{"compound": "La1 Pd1 Sn2", "space_group": "Cmcm", "system": "(100) facet, d_slab = 4.5 Å", "method": "HSE06", "density of states N(E) averaged over approximately E_F ± 0.2 eV [states/eV per atom]": 0.487}
{"compound": "Ru2RhAl3", "space_group": "P4/mmm", "system": "(110) surface, 8.4 Å film", "method": "HSE06", "density of states N(E) averaged over approximately E_F ± 0.2 eV [states/eV per atom]": 0.364}
{"compound": "Ga4 Pd1 Sc5", "space_group": "P4/mmm", "method": "PBEsol", "density of states N(E) averaged over approximately E_F ± 0.2 eV [states/eV per atom]": 0.434, "Voigt–Reuss–Hill shear modulus [GPa]": 39.49, "VRH Young's modulus [GPa]": 103.5, "C11 [GPa]": 114.2, "C12 [GPa]": 82.40, "C13 [GPa]": 78.21}
{"compound": "Sr2Ga2Al", "space_group": "C2/m", "system": "(010) surface, 9.2 Å film", "method": "r²SCAN", "density of states N(E) averaged over approximately E_F ± 0.2 eV [states/eV per atom]": 0.621}
{"compound": "BaY3Ru", "space_group": "P63/mmc", "system": "(10-10) surface, 13.4 Å film", "method": "PBEsol", "density of states N(E) averaged over approximately E_F ± 0.2 eV [states/eV per atom]": 1.149}
{"compound": "As2 La1 Ni1", "space_group": "P4/nmm", "method": "HSE06", "density of states N(E) averaged over approximately E_F ± 0.2 eV [states/eV per atom]": 0.523}
{"compound": "B1 Pd6 Zn2", "system": "film, in (111) orientation,, thickness: approx. 9 Å, indexing: ordered cell, substitution: Pt for outermost Pd", "method": "HSE06", "remark": "doubtful", "density of states N(E) averaged over approximately E_F ± 0.2 eV [states/eV per atom]": 0.285}
{"compound": "ZrMoN2", "space_group": "Pnma", "system": "(010) surface, 7.6 Å film", "method": "PBEsol", "density of states N(E) averaged over approximately E_F ± 0.2 eV [states/eV per atom]": 0.448}
{"compound": "TiIr2RhAl4", "space_group": "R-3m", "system": "(11-20) surface, 4.3 Å film", "method": "r²SCAN", "remark": "not the ground state; doubtful", "density of states N(E) averaged over approximately E_F ± 0.2 eV [states/eV per atom]": 0.573}
{"compound": "Ag2 Mg6 Pt1", "space_group": "P-3m1", "system": "(10-10) facet, d_slab = 16.2 Å", "method": "HSE06", "remark": "doubtful: the cells may differ in a second way, such as a distortion that only some of them made, so their differences needn't come from the stated change", "density of states N(E) averaged over approximately E_F ± 0.2 eV [states/eV per atom]": 0.345}
{"compound": "Cr1 W8", "space_group": "I4/mmm", "system": "(100) facet, d_slab = 9.4 Å", "method": "HISS", "density of states N(E) averaged over approximately E_F ± 0.2 eV [states/eV per atom]": 0.526}
{"compound": "Ag1 Sn1 Y1", "space_group": "P6_3mc", "method": "HSE06", "density of states N(E) averaged over approximately E_F ± 0.2 eV [states/eV per atom]": 0.111}
{"compound": "Sc1 Zn3 Zr1", "system": "film, in (010) orientation,, thickness: approx. 13 Å, indexing: ordered cell, substitution: Er for outermost Sc", "method": "PBEsol", "density of states N(E) averaged over approximately E_F ± 0.2 eV [states/eV per atom]": 2.035, "spin polarization around the Fermi energy [%]": -62.61, "largest single-site spin moment (m_max) [Bohr magnetons]": 2.432}
{"compound": "N3 Sc2 Zr2", "space_group": "C2/m", "system": "(001) facet, d_slab = 10.9 Å", "method": "r²SCAN", "density of states N(E) averaged over approximately E_F ± 0.2 eV [states/eV per atom]": 0.528}
{"compound": "YCu4", "space_group": "I4/mmm", "method": "LDA", "density of states N(E) averaged over approximately E_F ± 0.2 eV [states/eV per atom]": 0.440}
{"compound": "SrNi2In2", "system": "(001) film, about 10 Å thick (on the ordered crystal's own axes), with Al for the outermost In", "method": "r²SCAN", "density of states N(E) averaged over approximately E_F ± 0.2 eV [states/eV per atom]": 0.705}